[HSE06] diamond cubic Si (Fd-3m), Fe on Si's site, charge +1, spin 3/2, about Cs symmetry, nucleus: Fe with 4 Si at 2.36 to 2.43 Å, part of the defect and with the most spin (remark: transition-metal guests' couplings missed their lab check; not fully relaxed; may be spin-contaminated; not a gapped ground state in this method; sensitive to the k-mesh; the orbital term is left out, and may be large): isotropic hyperfine constant a of iron-57 = -3.99 MHz, anisotropic ⁵⁷Fe hyperfine coupling constant b (A∥ = a + 2b) = 7.13 MHz
[r2SCAN on HSE06 geometries] hexagonal gallium nitride, Fe_Ga-H_i, charge +1, spin 5/2, about C3v symmetry, nucleus: Fe with 4 N at 1.91 to 2.21 Å, 1 H at 2.04 Å and 3 Ga at 2.65 Å, part of the defect and with the most spin (remark: transition-metal guests' couplings missed their lab check; the orbital term is left out, and may be large): isotropic hyperfine constant a of iron-57 = -2.14 MHz, anisotropic ⁵⁷Fe hyperfine coupling constant b (A∥ = a + 2b) = -0.39 MHz
[DD-PBE0 on HSE06 geometries] 4H-SiC (P63mc), Fe on Si's site, 4H polytype, charge -1, spin 5/2, on the hexagonal site of Si, about C3v symmetry, nucleus: Fe with 4 C at 2.00 to 2.01 Å, part of the defect and with the most spin (remark: transition-metal guests' couplings missed their lab check; the orbital term is left out, and may be large): isotropic hyperfine constant a of iron-57 = -9.54 MHz, anisotropic ⁵⁷Fe hyperfine coupling constant b (A∥ = a + 2b) = 0.01 MHz